## BaO₈Sn₂Sr₃ [Amm2, no. 38]
DFT-HSE06 results
remark: doubtful: the cell and its end members may not have kept one structure
E_mix (ref. Ba₂SnO₄ and Sr₂SnO₄, both I4/mmm): 8.426 meV/atom